DFT results

When molybdenum diffusing by the vacancy mechanism in titanium [No. 194] (Ti-site substitutional–vacancy pair, vacancy also on the Ti site) is calculated with RPBE on r2SCAN geometries (remark: not checked against measurements; a lower path may be missing), the migration energy for three-dimensional diffusion is 0.39 eV and the E_saddle,max (solute hops) − E_min (solute–vacancy pair) is 0.39 eV.

When monoclinic (P21/c) ZrO2 with Ca on 3.12% of the cation sites and compensating vacancies on 1.56% of the O sites (stress-free, one quasi-random Zr31CaO63 cell) is calculated with PBEsol (remark: not checked against measurements), the direction-averaged optical permittivity is 5.22.